{"compound": "ThPtSn", "space_group": "F-43m", "method": "r2SCAN", "density [g/cm³]": 11.55, "cohesive energy [eV/atom]": 6.14}
{"compound": "K2SrWO5", "space_group": "Fmm2", "method": "r2SCAN", "formation energy [eV/atom]": -2.45}